Simulation summary

reactant complex of the gas-phase reaction Ru(C6H6) + Si(OH)3(Si(OH)3) → Ru(Si(OH)3)2(C6H6), triplet; second reactant: a molecular model of an oxygen vacancy, which is an Si-Si bond; surface modeled: silica by r2SCAN-D4//ωB97X-D3(BJ) (ωB97X-V for some structures) (remark: not checked against measurements) → enthalpy at 298 K relative to the separated reactants -97.6 kJ/mol